First-principles data

Calculations on orthorhombic bismuth oxysulfide (Bi2O2S) (Pnnm) with HSE06 yield a calculated bandgap of 1.5 eV.

Calculations on chalcopyrite As2BeSn with phonons at Γ and the response to a field (r2SCAN) yield an ε_s (AMSET input) of 13.3 and an effective POP energy of 29 meV.